Computed values

When β-tellurium dioxide(100) [Pbca, No. 61] (outermost layer Te, subsurface O, from the bulk band edges) is calculated with hybrid DFT (HSE06), the ionization potential is 5.66 eV.

When monoclinic ZnCu<sub>2</sub>SiSe<sub>3</sub>S(001) [Cm, No. 8] (outermost layer half a plane of Cu, subsurface SeS, from the bulk band edges) is calculated with DFT (r2SCAN), the ionization potential is 4.76 eV.

We ran r2SCAN+rVV10 on the (100) surface of KCdGeAs2 [P-1] (ending in K over K and 2 As, from the bulk band edges) and found that its ionization potential is 2.76 eV.

We ran r2SCAN+rVV10 on the (111) surface plane of altaite (lead telluride) (outermost layer half a plane of Pb, subsurface Te, from the bulk band edges) and found that its ionization potential is 4.27 eV. When PbTe (Fm-3m) is measured, the ionisation energy is 5 eV (photoemission threshold).

When monoclinic In<sub>4</sub>P<sub>6</sub>S<sub>18</sub>(10-1) [P2<sub>1</sub>/c, No. 14] (outermost layer S (out of In<sub>2</sub>P<sub>2</sub>S<sub>6</sub>), subsurface PS<sub>3</sub> (out of InP<sub>2</sub>S<sub>6</sub>), InPS<sub>3</sub> (out of InP<sub>2</sub>S<sub>6</sub>), In<sub>2</sub>P<sub>2</sub>S<sub>5</sub> (out of In<sub>2</sub>P<sub>2</sub>S<sub>6</sub>) and InP<sub>2</sub>S<sub>6</sub>, from the bulk band edges) is calculated with r2SCAN+rVV10, the ionization potential is 6.61 eV.

When monoclinic GaCuTeSe(110) [Cc, No. 9] (outermost layer Te, subsurface Ga, from the bulk band edges) is calculated with r2SCAN+rVV10, the ionization potential is 4.89 eV.

When orthorhombic Lu<sub>2</sub>CaO<sub>4</sub>(001) [Pnma, No. 62] (outermost layer O, subsurface O and Ca, from the bulk band edges) is calculated with DFT (r2SCAN), the ionization potential is 5.77 eV.

When the (110) surface of defect chalcopyrite ZnGa2Se4 [I-4] (ending in half a plane of GaSe2 over Se, from the bulk band edges) is calculated with DFT (r2SCAN), the ionization potential is 6.56 eV.

When monoclinic FeSeO<sub>3</sub>F(100) [P2<sub>1</sub>/c, No. 14] (outermost layer O, subsurface FeO, from the bulk band edges) is calculated with r2SCAN+U, the ionization potential is 7.76 eV.

When the (001) surface of AgPtAsS2 [Cmc21] (ending in As over AgPt, from the bulk band edges) is calculated with DFT (r2SCAN), the ionization potential is 4.99 eV.

When triclinic BiTe<sub>2</sub>Br<sub>4</sub>(010) [P-1, No. 2] (outermost layer Br, subsurface BiBr, from the bulk band edges) is calculated with hybrid DFT (HSE06), the ionization potential is 7.06 eV.

When tetragonal lanthanum oxyfluoride(101) (outermost layer OF, subsurface La, from the bulk band edges) is calculated with hybrid DFT (HSE06), the ionization potential is 6.63 eV.